DFT-r2SCAN gives the (11-20) surface of BaCa7N4Br4 (R3m) an E_surf of 0.6 J/m^2. DFT-r2SCAN gives the (101) facet of C1 N2 Zn1 (I-42d, no. 122) an E_surf of 0.9 J/m^2. DFT-r2SCAN predicts that the (001) facet of As2 Ba1 Ir1 Ru1 (I-4m2, no. 119) has an E_surf of 0.7 J/m^2. DFT-r2SCAN predicts that the (11-6) facet of K2 S3 Sc6 Se6 (P2/m, no. 10) has an E_surf of 0.4 J/m^2. DFT-r2SCAN predicts that the (100) facet of Al1 Au1 Pd2 (P4/mbm, no. 127) has an E_surf of 1.6 J/m^2. DFT-r2SCAN gives the (121) facet of Ni4 Si1 (I4/m, no. 87) (spin-unpolarized) an E_surf of 2.0 J/m^2. DFT-r2SCAN predicts that the (001) facet of Al7 Os5 Sc1 (I4mm, no. 107) has an E_surf of 1.5 J/m^2. r²SCAN+rVV10 gives the (01-11) facet of Cu3 O2 Tl1 (P-3m1, no. 164) (remark: perhaps lowered by a distortion) an E_surf of 0.4 J/m^2. DFT-r2SCAN gives the (311) surface of Sc2WRu5B2 (P4/mbm) an E_surf of 2.7 J/m^2. DFT-r2SCAN predicts that the (10-14) facet of Ag2 As4 Na1 Si6 Y7 (R3m, no. 160) has an E_surf of 1.0 J/m^2. DFT-r2SCAN predicts that the (010) facet of Ge1 N2 Zn1 (Pmc21, no. 26) has an E_surf of 1.2 J/m^2. DFT-r2SCAN predicts that the (100) facet of Ge15 O48 Pb1 Ti8 (P1, no. 1) has an E_surf of 0.6 J/m^2. r²SCAN+U+rVV10 predicts that the (102) facet of Cl1 Cu5 O4 (P21/m, no. 11) has an E_surf of 1.0 J/m^2. DFT-r2SCAN predicts that the (023) facet of Al1 Fe2 Ru1 Sc2 (Cmcm, no. 63) has an E_surf of 1.9 J/m^2. DFT-r2SCAN predicts that the (101) facet of In3 O7 Ta1 (C2221, no. 20) has an E_surf of 0.8 J/m^2. DFT-r2SCAN predicts that the (110) surface of CuBe2GaTe4 (I-4) (remark: may be polar) has an E_surf of 0.5 J/m^2. DFT-r2SCAN gives the (213) surface of TaVO4 (I-4m2) an E_surf of 1.2 J/m^2. DFT-r2SCAN predicts that the (101) facet of K3 N8 Si2 W2 (P-4, no. 81) has an E_surf of 0.9 J/m^2. DFT-r2SCAN gives the (0001) facet of Al1 Rh4 Sc3 (R-3m, no. 166) an E_surf of 2.1 J/m^2. DFT-r2SCAN gives the (10-10) facet of Na1 Se2 Ta1 (P63/mmc, no. 194) an E_surf of 0.6 J/m^2. DFT-r2SCAN gives the (1-10) facet of Cd3 Na14 O20 Sb4 (P1, no. 1) (remark: may be polar) an E_surf of 0.8 J/m^2. DFT-r2SCAN gives the (010) surface of Mg2InSbN4 (Pmn21) an E_surf of 1.2 J/m^2. DFT-r2SCAN gives the (001) facet of Al1 Cu1 Li1 Mg1 (Cm, no. 8) an E_surf of 0.8 J/m^2. DFT-r2SCAN predicts that the (201) facet of Hf1 W7 (C2/m, no. 12) has an E_surf of 3.2 J/m^2. DFT-r2SCAN predicts that the (100) facet of Hf2 K1 N3 (I4/mmm, no. 139) has an E_surf of 1.3 J/m^2. DFT-r2SCAN gives the (321) facet of Be4 Ge19 Sr4 (I-43m, no. 217) (remark: may be polar) an E_surf of 1.0 J/m^2. DFT-r2SCAN gives the (011) facet of kyanite-type Al2GeO5 an E_surf of 1.5 J/m^2. r²SCAN+rVV10 gives the (11-22) facet of I6 Sn1 V2 (P-31m, no. 162) an E_surf of 0.3 J/m^2. DFT-r2SCAN gives the (112) facet of Be12 Cu8 Sc4 Ti2 Zn3 (I4/mmm, no. 139) an E_surf of 2.0 J/m^2. DFT-r2SCAN gives the (010) facet of Ni1 P6 Pt1 (C2/m, no. 12) an E_surf of 0.8 J/m^2. DFT-r2SCAN gives the (210) facet of Hg1 Pt1 (P4/mmm, no. 123) an E_surf of 0.9 J/m^2. r²SCAN+U predicts that the (110) facet of Hg1 Mo1 O4 (C2/c, no. 15) has an E_surf of 0.5 J/m^2.